When p-type conduction in Br1 Cu1 H6 N2 [C2/c] is calculated with HSE06 + spin-orbit coupling, the Seebeck coefficient at 900 K and a carrier concentration of 1e+18 cm⁻³ is 710 μV/K, the Seebeck coefficient at 900 K and a carrier concentration of 1e+19 cm⁻³ is 512 μV/K, the Seebeck coefficient at 900 K and a carrier concentration of 1e+20 cm⁻³ is 314 μV/K and the Seebeck coefficient at 900 K and a carrier concentration of 1e+21 cm⁻³ is 124 μV/K.
When n-type carriers in yavapaiite-type BaGe(PO4)2 [C2/m] is calculated with HSE06 + spin-orbit coupling, the Seebeck coefficient at 900 K and a carrier concentration of 1e+18 cm⁻³ is -627 μV/K, the Seebeck coefficient at 900 K and a carrier concentration of 1e+19 cm⁻³ is -430 μV/K, the Seebeck coefficient at 900 K and a carrier concentration of 1e+20 cm⁻³ is -248 μV/K and the Seebeck coefficient at 900 K and a carrier concentration of 1e+21 cm⁻³ is -117 μV/K.
We ran r2SCAN + spin-orbit coupling on p-type conduction in C7H4N3OTl [P-1] (remark: The holes are so heavy that they may hop rather than move in bands, which the calculation assumes) and found that its Seebeck coefficient at 900 K and a carrier concentration of 1e+18 cm⁻³ is 748 μV/K, its Seebeck coefficient at 900 K and a carrier concentration of 1e+19 cm⁻³ is 550 μV/K, its Seebeck coefficient at 900 K and a carrier concentration of 1e+20 cm⁻³ is 351 μV/K and its Seebeck coefficient at 900 K and a carrier concentration of 1e+21 cm⁻³ is 147 μV/K.
When holes in Bi2ZnZrO6 [R3] is calculated with HSE06 + spin-orbit coupling, the Seebeck coefficient at 900 K and a carrier concentration of 1e+18 cm⁻³ is 854 μV/K, the Seebeck coefficient at 900 K and a carrier concentration of 1e+19 cm⁻³ is 656 μV/K, the Seebeck coefficient at 900 K and a carrier concentration of 1e+20 cm⁻³ is 458 μV/K and the Seebeck coefficient at 900 K and a carrier concentration of 1e+21 cm⁻³ is 258 μV/K.
When n-type carriers in O4 S3 Y4 [Amm2] is calculated with r2SCAN + spin-orbit coupling, the Seebeck coefficient at 900 K and a carrier concentration of 1e+18 cm⁻³ is -666 μV/K, the Seebeck coefficient at 900 K and a carrier concentration of 1e+19 cm⁻³ is -468 μV/K, the Seebeck coefficient at 900 K and a carrier concentration of 1e+20 cm⁻³ is -274 μV/K and the Seebeck coefficient at 900 K and a carrier concentration of 1e+21 cm⁻³ is -103 μV/K.
We ran HSE06 + spin-orbit coupling on n-type carriers in As3 Ga3 In2 S3 [Pmm2] and found that its Seebeck coefficient at 900 K and a carrier concentration of 1e+18 cm⁻³ is -396 μV/K, its Seebeck coefficient at 900 K and a carrier concentration of 1e+19 cm⁻³ is -211 μV/K and its Seebeck coefficient at 900 K and a carrier concentration of 1e+20 cm⁻³ is -101 μV/K.
When holes in ScAl2F9 [P-3m1] is calculated with r2SCAN + spin-orbit coupling, the Seebeck coefficient at 900 K and a carrier concentration of 1e+18 cm⁻³ is 891 μV/K, the Seebeck coefficient at 900 K and a carrier concentration of 1e+19 cm⁻³ is 692 μV/K, the Seebeck coefficient at 900 K and a carrier concentration of 1e+20 cm⁻³ is 494 μV/K and the Seebeck coefficient at 900 K and a carrier concentration of 1e+21 cm⁻³ is 295 μV/K.
We ran HSE06 + spin-orbit coupling on p-type conduction in cesium copper zirconium selenide (CsCuZrSe3) [Cmcm] and found that its Seebeck coefficient at 900 K and a carrier concentration of 1e+18 cm⁻³ is 457 μV/K, its Seebeck coefficient at 900 K and a carrier concentration of 1e+19 cm⁻³ is 384 μV/K, its Seebeck coefficient at 900 K and a carrier concentration of 1e+20 cm⁻³ is 196 μV/K and its Seebeck coefficient at 900 K and a carrier concentration of 1e+21 cm⁻³ is 65 μV/K.
When n-type carriers in K2 O12 P4 Pb1 [I-4] is calculated with HSE06 + spin-orbit coupling, the Seebeck coefficient at 900 K and a carrier concentration of 1e+18 cm⁻³ is -719 μV/K, the Seebeck coefficient at 900 K and a carrier concentration of 1e+19 cm⁻³ is -521 μV/K, the Seebeck coefficient at 900 K and a carrier concentration of 1e+20 cm⁻³ is -323 μV/K and the Seebeck coefficient at 900 K and a carrier concentration of 1e+21 cm⁻³ is -127 μV/K.
When n-type carriers in barium platinum sulfide (BaPt2S4) [P21/m] is calculated with HSE06 + spin-orbit coupling, the Seebeck coefficient at 900 K and a carrier concentration of 1e+18 cm⁻³ is -669 μV/K, the Seebeck coefficient at 900 K and a carrier concentration of 1e+19 cm⁻³ is -471 μV/K, the Seebeck coefficient at 900 K and a carrier concentration of 1e+20 cm⁻³ is -274 μV/K and the Seebeck coefficient at 900 K and a carrier concentration of 1e+21 cm⁻³ is -96 μV/K.
When p-type conduction in Br1 Cu1 Te2 [P21/c] is calculated with r2SCAN + spin-orbit coupling (remark: The undoped crystal's own electrons and holes change the coefficient by 10 μV/K or more up to 10¹⁸ per cm³ at 600 K and up to 10²⁰ at 900 K, and the second set's often at heavier doping and lower temperature too. Those values, of which some even have their sign reversed, hang on the gap, and on giving electrons and holes the same relaxation time. r2SCAN usually makes a gap too narrow. HSE06 gives these bands a gap of 1.25 eV), the Seebeck coefficient at 900 K and a carrier concentration of 1e+18 cm⁻³ is -200 μV/K, the Seebeck coefficient at 900 K and a carrier concentration of 1e+19 cm⁻³ is 96 μV/K, the Seebeck coefficient at 900 K and a carrier concentration of 1e+20 cm⁻³ is 372 μV/K and the Seebeck coefficient at 900 K and a carrier concentration of 1e+21 cm⁻³ is 188 μV/K.
We ran r2SCAN + spin-orbit coupling on n-type carriers in (NH4)2SrFe(CN)6 [P21/c] (remark: The electrons are so heavy that they may hop rather than move in bands, which the calculation assumes) and found that its Seebeck coefficient at 900 K and a carrier concentration of 1e+18 cm⁻³ is -792 μV/K, its Seebeck coefficient at 900 K and a carrier concentration of 1e+19 cm⁻³ is -593 μV/K, its Seebeck coefficient at 900 K and a carrier concentration of 1e+20 cm⁻³ is -394 μV/K and its Seebeck coefficient at 900 K and a carrier concentration of 1e+21 cm⁻³ is -194 μV/K.
When n-type carriers in As1 Au1 Cu2 Se4 [I-42m] is calculated with r2SCAN + spin-orbit coupling (remark: The undoped crystal's own electrons and holes change the coefficient by 10 μV/K or more up to 10²⁰ per cm³ at 300 K, up to 10²¹ at 600 K and up to 10²¹ at 900 K, and the second set's often at heavier doping and lower temperature too. Those values, of which some even have their sign reversed, hang on the overlap, and on giving electrons and holes the same relaxation time. r2SCAN can close a real gap), the Seebeck coefficient at 900 K and a carrier concentration of 1e+18 cm⁻³ is 42 μV/K, the Seebeck coefficient at 900 K and a carrier concentration of 1e+19 cm⁻³ is 41 μV/K, the Seebeck coefficient at 900 K and a carrier concentration of 1e+20 cm⁻³ is 36 μV/K and the Seebeck coefficient at 900 K and a carrier concentration of 1e+21 cm⁻³ is -18 μV/K.
We ran r2SCAN + spin-orbit coupling on n-type carriers in barium fluoride (BaF4) [P21/m] and found that its Seebeck coefficient at 900 K and a carrier concentration of 1e+18 cm⁻³ is -882 μV/K, its Seebeck coefficient at 900 K and a carrier concentration of 1e+19 cm⁻³ is -684 μV/K, its Seebeck coefficient at 900 K and a carrier concentration of 1e+20 cm⁻³ is -485 μV/K and its Seebeck coefficient at 900 K and a carrier concentration of 1e+21 cm⁻³ is -284 μV/K.
When p-type conduction in As1 Be1 P1 Si1 [Cc] is calculated with HSE06 + spin-orbit coupling, the Seebeck coefficient at 900 K and a carrier concentration of 1e+18 cm⁻³ is 666 μV/K, the Seebeck coefficient at 900 K and a carrier concentration of 1e+19 cm⁻³ is 468 μV/K, the Seebeck coefficient at 900 K and a carrier concentration of 1e+20 cm⁻³ is 277 μV/K and the Seebeck coefficient at 900 K and a carrier concentration of 1e+21 cm⁻³ is 117 μV/K.
When p-type conduction in double perovskite La2MgGeO6 is calculated with HSE06 + spin-orbit coupling, the Seebeck coefficient at 900 K and a carrier concentration of 1e+18 cm⁻³ is 859 μV/K, the Seebeck coefficient at 900 K and a carrier concentration of 1e+19 cm⁻³ is 661 μV/K, the Seebeck coefficient at 900 K and a carrier concentration of 1e+20 cm⁻³ is 463 μV/K and the Seebeck coefficient at 900 K and a carrier concentration of 1e+21 cm⁻³ is 264 μV/K.
When p-type conduction in potassium copper vanadium selenide (K2CuVSe4) [Fddd] is calculated with HSE06 + spin-orbit coupling, the Seebeck coefficient at 900 K and a carrier concentration of 1e+18 cm⁻³ is 754 μV/K, the Seebeck coefficient at 900 K and a carrier concentration of 1e+19 cm⁻³ is 556 μV/K, the Seebeck coefficient at 900 K and a carrier concentration of 1e+20 cm⁻³ is 358 μV/K and the Seebeck coefficient at 900 K and a carrier concentration of 1e+21 cm⁻³ is 172 μV/K.
We ran HSE06 + spin-orbit coupling on n-type carriers in H1 Na1 O4 S1 [P21/c] and found that its Seebeck coefficient at 900 K and a carrier concentration of 1e+18 cm⁻³ is -558 μV/K, its Seebeck coefficient at 900 K and a carrier concentration of 1e+19 cm⁻³ is -360 μV/K and its Seebeck coefficient at 900 K and a carrier concentration of 1e+20 cm⁻³ is -175 μV/K.
We ran r2SCAN + spin-orbit coupling on p-type conduction in scandium copper germanide (ScCuGe) [P-62m] (remark: The undoped crystal's own electrons and holes change the coefficient by 10 μV/K or more up to 10²¹ per cm³ at 300 K, up to 10²¹ at 600 K and up to 10²¹ at 900 K, and the second set's often at heavier doping and lower temperature too. Those values, of which some even have their sign reversed, hang on the overlap, and on giving electrons and holes the same relaxation time. r2SCAN can close a real gap. HSE06 gives these bands no gap) and found that its Seebeck coefficient at 900 K and a carrier concentration of 1e+18 cm⁻³ is -8 μV/K, its Seebeck coefficient at 900 K and a carrier concentration of 1e+19 cm⁻³ is -7 μV/K, its Seebeck coefficient at 900 K and a carrier concentration of 1e+20 cm⁻³ is -6 μV/K and its Seebeck coefficient at 900 K and a carrier concentration of 1e+21 cm⁻³ is 20 μV/K.
We ran HSE06 + spin-orbit coupling on n-type carriers in Cu1 Ge1 S7 Y3 [P63] and found that its Seebeck coefficient at 900 K and a carrier concentration of 1e+18 cm⁻³ is -718 μV/K, its Seebeck coefficient at 900 K and a carrier concentration of 1e+19 cm⁻³ is -520 μV/K, its Seebeck coefficient at 900 K and a carrier concentration of 1e+20 cm⁻³ is -323 μV/K and its Seebeck coefficient at 900 K and a carrier concentration of 1e+21 cm⁻³ is -129 μV/K.
When n-type carriers in silver indium aluminum telluride (Ag2InAlTe4) [I-4] is calculated with HSE06 + spin-orbit coupling, the Seebeck coefficient at 900 K and a carrier concentration of 1e+18 cm⁻³ is -402 μV/K, the Seebeck coefficient at 900 K and a carrier concentration of 1e+19 cm⁻³ is -222 μV/K and the Seebeck coefficient at 900 K and a carrier concentration of 1e+20 cm⁻³ is -124 μV/K.
We ran HSE06 + spin-orbit coupling on p-type conduction in Be2 Se1 Te1 [I-42d] and found that its Seebeck coefficient at 900 K and a carrier concentration of 1e+18 cm⁻³ is 636 μV/K, its Seebeck coefficient at 900 K and a carrier concentration of 1e+19 cm⁻³ is 439 μV/K, its Seebeck coefficient at 900 K and a carrier concentration of 1e+20 cm⁻³ is 250 μV/K and its Seebeck coefficient at 900 K and a carrier concentration of 1e+21 cm⁻³ is 102 μV/K.
We ran r2SCAN + spin-orbit coupling on p-type conduction in calcium zinc oxide (Ca3ZnO4) [P4/mmm] and found that its Seebeck coefficient at 900 K and a carrier concentration of 1e+18 cm⁻³ is 840 μV/K, its Seebeck coefficient at 900 K and a carrier concentration of 1e+19 cm⁻³ is 642 μV/K, its Seebeck coefficient at 900 K and a carrier concentration of 1e+20 cm⁻³ is 444 μV/K and its Seebeck coefficient at 900 K and a carrier concentration of 1e+21 cm⁻³ is 246 μV/K.
When electrons in CsNdO2 [P63/mmc] is calculated with hybrid DFT (HSE06), the Seebeck coefficient at 900 K and a carrier concentration of 1e+18 cm⁻³ is -661 μV/K, the Seebeck coefficient at 900 K and a carrier concentration of 1e+19 cm⁻³ is -463 μV/K, the Seebeck coefficient at 900 K and a carrier concentration of 1e+20 cm⁻³ is -269 μV/K and the Seebeck coefficient at 900 K and a carrier concentration of 1e+21 cm⁻³ is -100 μV/K.